DFT results

1. wurtzite GaN alloyed with Er at 8.33% of the cation sites, zero stress, one Ga$_{44}$Er$_4$N$_{48}$ special quasirandom structure (SQS), single-domain: r2SCAN+rVV10 (remark: not checked against measurements) second-order elastic constant C11 325 GPa, second-order elastic constant C12 136 GPa, second-order elastic constant C13 110 GPa, second-order elastic constant C33 336 GPa, second-order elastic constant C44 87 GPa
2. wurtzite AlN alloyed with B at 12.5% of the cation sites, zero stress, one Al$_{42}$B$_6$N$_{48}$ special quasirandom structure (SQS), single-domain: HSE06 (remark: not checked against measurements) second-order elastic constant C11 430 GPa, second-order elastic constant C12 147 GPa, second-order elastic constant C13 118 GPa, second-order elastic constant C33 405 GPa, second-order elastic constant C44 130 GPa
3. wurtzite AlN alloyed with Ga and La at 12.5% and 12.5% of the cation sites, respectively, zero stress, one Al$_{36}$Ga$_6$La$_6$N$_{48}$ special quasirandom structure (SQS), single-domain: LDA (remark: not checked against measurements) second-order elastic constant C11 294 GPa, second-order elastic constant C12 133 GPa, second-order elastic constant C13 111 GPa, second-order elastic constant C33 300 GPa, second-order elastic constant C44 78 GPa
4. o-Hf$_{0.5}$Zr$_{0.5}$O$_2$ (Pca2₁, polar) with 3.12% of O sites vacant and uncompensated, (111) film, 0% biaxial strain, Hf$_{16}$Zr$_{16}$O$_{62}$ SQS cell, single domain, axis 1 = long axis, axis 3 ∥ P (fluorite reference): PBEsol (remark: not checked against measurements) second-order elastic constant C11 373 GPa, second-order elastic constant C22 370 GPa, second-order elastic constant C33 338 GPa, second-order elastic constant C23 121 GPa, second-order elastic constant C13 114 GPa, second-order elastic constant C12 151 GPa
5. polar orthorhombic (Pca21) HfO2 with Ti on 12.5% of the cation sites, (111) film at +2% biaxial strain, one quasi-random Hf28Ti4O64 cell, single domain, axis 1 the long one and 3 along the polarization as counted from fluorite: PBEsol (remark: not checked against measurements) second-order elastic constant C11 110 GPa, second-order elastic constant C22 317 GPa, second-order elastic constant C33 327 GPa, second-order elastic constant C23 72 GPa, second-order elastic constant C13 -9 GPa, second-order elastic constant C12 12 GPa
6. Gd,Ge-codoped polar orthorhombic (Pca2_1) Hf$_{0.5}$Zr$_{0.5}$O$_2$ with Gd on 12.5% and Ge on 6.25% of the cation sites and compensating vacancies on 3.12% of the O sites, fully relaxed, one Hf$_{13}$Zr$_{13}$Gd$_4$Ge$_2$O$_{62}$ special quasirandom structure (SQS), single-domain, x_1 along the long axis and x_3 along P, with P referenced to fluorite: r2SCAN+rVV10 (remark: not checked against measurements) second-order elastic constant C11 325 GPa, second-order elastic constant C22 363 GPa, second-order elastic constant C33 359 GPa, second-order elastic constant C23 126 GPa, second-order elastic constant C13 110 GPa, second-order elastic constant C12 135 GPa
7. wurtzite Zn$_{0.67}$Mg$_{0.33}$O with lanthanum substituted on 12.5% of cation sites and a compensating cation-vacancy concentration of 6.25% of cation sites, zero stress, one Zn$_{23}$Mg$_{16}$La$_6$O$_{48}$ special quasirandom structure (SQS), single-domain: PBEsol (remark: not checked against measurements) second-order elastic constant C11 144 GPa, second-order elastic constant C12 84 GPa, second-order elastic constant C13 73 GPa, second-order elastic constant C33 147 GPa, second-order elastic constant C44 34 GPa
8. wurtzite ZnO alloyed with Mg at 50% of the cation sites, zero stress, one Zn$_{24}$Mg$_{24}$O$_{48}$ special quasirandom structure (SQS), single-domain: PBEsol (remark: not checked against measurements) second-order elastic constant C11 195 GPa, second-order elastic constant C12 111 GPa, second-order elastic constant C13 100 GPa, second-order elastic constant C33 174 GPa, second-order elastic constant C44 44 GPa